{"formula": "BaCr2SnS5 (barium chromium tin sulfide)", "sg": "P-1", "xc": "DFT-r2SCAN", "calculated band gap [eV]": 1.4}
{"formula": "PdTiO4 (palladium titanium oxide)", "sg": "Cmmm", "xc": "r²SCANh", "calculated band gap [eV]": 0.9}
{"formula": "Ti4GaB6", "sg": "P-6m2", "xc": "DFT-r2SCAN", "calculated band gap [eV]": 0.0}
{"formula": "Cu2MoO5 (copper molybdenum oxide)", "sg": "I41/a", "xc": "r²SCANh", "calculated band gap [eV]": 2.5}
{"formula": "tellurium dioxide", "sg": "P21/c", "measured": "TeO2 (α, P41212): optical gap = 3.75 eV", "xc": "DFT-HSE06", "calculated band gap [eV]": 3.9}
{"formula": "SrCrTiO6", "sg": "P-1", "xc": "DFT-r2SCAN", "calculated band gap [eV]": 0.6}
{"formula": "Cu3 O5 Si1", "sg": "C2", "xc": "DFT-r2SCAN", "calculated band gap [eV]": 0.5}
{"formula": "Li2FeO3 (lithium iron oxide)", "sg": "C2/m", "xc": "r²SCANh", "calculated band gap [eV]": 2.1}
{"formula": "BaNiInO4 (barium nickel indium oxide)", "sg": "P21", "xc": "r²SCAN+U", "calculated band gap [eV]": 2.0}
{"formula": "Ba3(BO3)2", "sg": "R-3c", "xc": "DFT-r2SCAN", "calculated band gap [eV]": 4.9}
{"formula": "Y2AgNiO5 (yttrium silver nickel oxide)", "sg": "C2/m", "xc": "r²SCAN+U", "calculated band gap [eV]": 0.5}
{"formula": "Ti2S (titanium sulfide)", "sg": "Pnnm", "measured": "band gap = 0 eV (metallic, no gap)", "xc": "DFT-r2SCAN", "calculated band gap [eV]": 0.0}
{"formula": "Ga3Al5O12 (gallium aluminum oxide)", "sg": "P-1", "xc": "r²SCANh", "calculated band gap [eV]": 6.3}
{"formula": "Cu2CdGeTe3Se", "sg": "Cm", "xc": "HSE06+D3", "calculated band gap [eV]": 0.8}
{"formula": "Sr4Co3RuO12 (strontium cobalt ruthenium oxide)", "sg": "Pnnm", "xc": "r²SCAN+U", "calculated band gap [eV]": 0.0}
{"formula": "Na3PbSe (sodium lead selenide)", "sg": "R-3m", "xc": "r²SCAN+rVV10", "remark": "without spin-orbit coupling", "calculated band gap [eV]": 0.0}
{"formula": "CuNiGaS3 (copper nickel gallium sulfide)", "sg": "C2221", "xc": "DFT-r2SCAN", "calculated band gap [eV]": 0.5}
{"formula": "Ag1 Be1 Li1 S4 Si1", "sg": "Pc", "xc": "r²SCANh", "calculated band gap [eV]": 4.1}
{"formula": "Fe1 K1 Mg1 O8 P2", "sg": "P21/c", "xc": "r²SCAN+U", "calculated band gap [eV]": 2.9}
{"formula": "Al1 B12 La2 Mn3 Si4 Sr2", "sg": "C2", "xc": "DFT-r2SCAN", "calculated band gap [eV]": 0.0}
{"formula": "Ni3 O5 Si1", "sg": "P21/m", "xc": "r²SCAN+U", "calculated band gap [eV]": 3.1}
{"formula": "BaAlSn3 intermetallic", "sg": "R-3m", "xc": "DFT-r2SCAN", "calculated band gap [eV]": 0.0}
{"formula": "Sr12Pb4Po3Te13", "sg": "Im-3m", "xc": "DFT-HSE06", "calculated band gap [eV]": 1.9}
{"formula": "B2 O9 S2", "sg": "C2", "xc": "DFT-HSE06", "calculated band gap [eV]": 9.1}